formula; space group; system; functional; remark; E_saddle,max − E_sub [eV]
Nb; Im-3m; Znᵢ diffusion; RPBE on r2SCAN geometries; the same calculation in r2SCAN missed its lab check; 3.09
Ti; P63/mmc; Pd migration by the interstitial mechanism; DFT (r2SCAN); "this method missed its lab check; a lower path may be missing"; 2.42